GaO (P41212), N on O's site, in the growth that favours it most; r²SCAN with HSE06 band edges (remark: further charges may be stable); defect formation enthalpy with the Fermi energy at midgap 1.63 eV
orthorhombic LaInO3(001), 2 O termination above O; r2SCAN; vertical relaxation of surface oxygen (negative towards the centre of the slab) -0.28 angstrom